First-principles data

Task: estimate the DFT (r2SCAN) result for an O atom (bonded to 3 In and 1 Zn; 3.55 Å from the defect) at an O vacancy (charge 0; the missing O was bonded to 1 In, 1 Ga and 1 Zn; nearest metals Zn at 1.6 Å, Ga at 1.9 Å, In at 1.9 Å, Ga at 2.6 Å and Ga at 3.0 Å) in InGaZnO4 with an amorphous structure (remark: such values missed their lab check; a learned potential made the glass; the sign means little, as η is near 1).
Answer: ¹⁷O quadrupole coupling C_Q (eQV_zz/h) 2.23 MHz and EFG asymmetry parameter η 0.99

Task: estimate the DFT (r2SCAN) result for an O atom (bonded to 2 Ga and 1 Zn at 1.85 to 2.13 Å) in amorphous In-Ga-Zn-O (In:Ga:Zn = 2:2:1) (quenched structure 5, no defects) (remark: such values missed their lab check; a learned potential made the glass).
Answer: ¹⁷O quadrupole coupling C_Q (eQV_zz/h) 5.40 MHz and EFG asymmetry parameter η 0.75

Q: What does LAK on r2SCAN geometries give for an O atom (bonded to 4 In; 3.21 Å from the defect) at interstitial H (charge -1; as H on metal; nearest metals Ga at 1.5 Å, In at 2.3 Å, In at 2.9 Å, In at 3.1 Å and In at 3.3 Å) in amorphous In-Ga-Zn-O (In:Ga:Zn = 2:1:1) (remark: such values missed their lab check; a learned potential made the glass; usually not the lowest form at this charge; includes a lasting rearrangement of the glass)?
A: The ¹⁷O quadrupole coupling C_Q (eQV_zz/h) is 2.65 MHz.

Q: What does DFT (r2SCAN) give for an O atom (bonded to 2 In and 1 Zn; 3.85 Å from the defect) at interstitial H (charge -1; as H on metal; nearest metals Zn at 1.8 Å, In at 1.9 Å, In at 2.8 Å, Zn at 3.1 Å and Ga at 3.3 Å) in amorphous In-Ga-Zn oxide (In:Ga:Zn = 3:1:2) (remark: such values missed their lab check; a learned potential made the glass; usually not the lowest form at this charge)?
A: The ¹⁷O quadrupole coupling C_Q (eQV_zz/h) is 4.12 MHz and the EFG asymmetry parameter η is 0.55.

Q: What does LAK on r2SCAN geometries give for an O atom (bonded to 1 Ga and 2 Zn at 1.83 to 1.96 Å) in amorphous gallium zinc oxide with an atomic Ga:Zn ratio of 1:1 (quenched structure 2, no defects) (remark: such values missed their lab check; a learned potential made the glass)?
A: The ¹⁷O quadrupole coupling C_Q (eQV_zz/h) is 5.24 MHz.

Q: What does HSE06 on r2SCAN geometries give for an O atom (bonded to 3 In; 2.76 Å from the defect) at an O vacancy (charge +2; the missing O was bonded to 3 In and 1 Zn; nearest metals In at 2.5 Å, In at 2.5 Å, In at 2.6 Å, Zn at 2.7 Å and In at 3.3 Å) in amorphous In-Ga-Zn-O (In:Ga:Zn = 10:1:1) (remark: such values missed their lab check; a learned potential made the glass)?
A: The ¹⁷O quadrupole coupling C_Q (eQV_zz/h) is 5.55 MHz.

Q: What does DFT (r2SCAN) give for an O atom (bonded to 2 In and 1 Ga; 3.99 Å from the defect) at an O vacancy (charge 0; the missing O was bonded to 1 In and 2 Ga; nearest metals In at 1.6 Å, Ga at 1.7 Å, Ga at 2.9 Å, In at 3.1 Å and Zn at 3.4 Å) in amorphous In-Ga-Zn-O (In:Ga:Zn = 1:2:1) (remark: such values missed their lab check; a learned potential made the glass; includes a lasting rearrangement of the glass; the sign means little, as η is near 1)?
A: The ¹⁷O quadrupole coupling C_Q (eQV_zz/h) is 5.31 MHz and the EFG asymmetry parameter η is 0.93.

Task: estimate the DFT (r2SCAN) result for an O atom (bonded to 3 Ga at 1.84 to 2.02 Å) in Ga2O3 with an amorphous structure (quenched structure 3, no defects) (remark: such values missed their lab check; a learned potential made the glass).
Answer: ¹⁷O quadrupole coupling C_Q (eQV_zz/h) 4.85 MHz and EFG asymmetry parameter η 0.75

Task: estimate the LAK on r2SCAN geometries result for an O atom (bonded to 1 In and 2 Zn; 3.04 Å from the defect) at interstitial H (charge -1; as H on metal; nearest metals Zn at 1.7 Å, In at 2.0 Å, Zn at 2.7 Å, In at 2.8 Å and In at 3.2 Å) in amorphous In-Zn oxide (In:Zn = 2:1) (remark: such values missed their lab check; a learned potential made the glass; usually not the lowest form at this charge).
Answer: ¹⁷O quadrupole coupling C_Q (eQV_zz/h) -4.60 MHz

Task: estimate the r2SCAN with semicore states result for an O atom (bonded to 2 In and 1 Ga at 1.81 to 2.08 Å) in amorphous In-Ga-Zn-O (In:Ga:Zn = 4:2:3) (quenched structure 1, no defects) (remark: such values missed their lab check; a learned potential made the glass).
Answer: ¹⁷O quadrupole coupling C_Q (eQV_zz/h) 5.09 MHz

Q: What does LAK on r2SCAN geometries give for an O atom (neighbours Ga at 1.84 Å (which has 4 O), Zn at 1.87 Å (3 O), Zn at 1.94 Å (4 O); 2.41 Å from the defect) at an O vacancy (charge +2; the missing O was bonded to 1 Ga and 3 Zn; nearest metals Zn at 2.1 Å, Zn at 2.2 Å, Zn at 2.3 Å, Ga at 2.4 Å and Zn at 3.5 Å) in amorphous gallium zinc oxide with an atomic Ga:Zn ratio of 1:5 (remark: such values missed their lab check; a learned potential made the glass; includes a lasting rearrangement of the glass)?
A: The ¹⁷O quadrupole coupling C_Q (eQV_zz/h) is 4.62 MHz and the EFG asymmetry parameter η is 0.24.

Q: What does DFT (r2SCAN) give for an O atom (bonded to 3 In and 1 Zn; 3.54 Å from the defect) at interstitial H (charge +1; as a hydroxyl; nearest metals Zn at 2.5 Å, In at 2.6 Å, In at 2.6 Å, Zn at 2.6 Å and Zn at 2.9 Å) in amorphous In-Zn oxide (In:Zn = 1:1) (remark: such values missed their lab check; a learned potential made the glass; includes a lasting rearrangement of the glass)?
A: The ¹⁷O quadrupole coupling C_Q (eQV_zz/h) is 2.98 MHz and the EFG asymmetry parameter η is 0.79.

Q: What does DFT (r2SCAN) give for an O atom (bonded to 1 Ga and 3 Zn at 1.89 to 2.20 Å) in amorphous In-Ga-Zn-O (In:Ga:Zn = 1:3:6) (quenched structure 1, no defects) (remark: such values missed their lab check; a learned potential made the glass)?
A: The ¹⁷O quadrupole coupling C_Q (eQV_zz/h) is 2.89 MHz and the EFG asymmetry parameter η is 0.51.

Task: estimate the LAK on r2SCAN geometries result for an O atom (bonded to 3 In and 1 Zn at 2.01 to 2.27 Å) in amorphous In-Ga-Zn oxide (In:Ga:Zn = 3:1:1) (defect-free, quenched sample 2) (remark: such values missed their lab check; a learned potential made the glass).
Answer: ¹⁷O quadrupole coupling C_Q (eQV_zz/h) -1.39 MHz

Task: estimate the HSE06 on r2SCAN geometries result for an O atom (bonded to 4 Zn; 3.57 Å from the defect) at an O vacancy holding one H (charge -1; as H on metal; the missing O was bonded to 1 In, 1 Ga and 2 Zn; nearest metals In at 1.7 Å, In at 2.1 Å, Zn at 2.2 Å, Ga at 2.7 Å and Zn at 3.2 Å) in amorphous In-Ga-Zn oxide (In:Ga:Zn = 1:1:2) (remark: such values missed their lab check; a learned potential made the glass; metals trap two of the electrons, and in HSE06 such forms are almost never as stable as charge +1; includes a lasting rearrangement of the glass).
Answer: ¹⁷O quadrupole coupling C_Q (eQV_zz/h) 5.56 MHz

Q: What does LAK on r2SCAN geometries give for an O atom (neighbours Ga at 1.82 Å (which has 4 O), Zn at 1.87 Å (4 O), Ga at 1.88 Å (3 O); 3.06 Å from the defect) at an O vacancy (charge 0; the missing O was bonded to 3 Ga; nearest metals Ga at 1.4 Å, Ga at 1.7 Å, Ga at 1.9 Å, Zn at 3.5 Å and Zn at 3.5 Å) in amorphous In-Ga-Zn oxide (In:Ga:Zn = 1:3:2) (remark: such values missed their lab check; a learned potential made the glass)?
A: The ¹⁷O quadrupole coupling C_Q (eQV_zz/h) is 4.04 MHz and the EFG asymmetry parameter η is 0.32.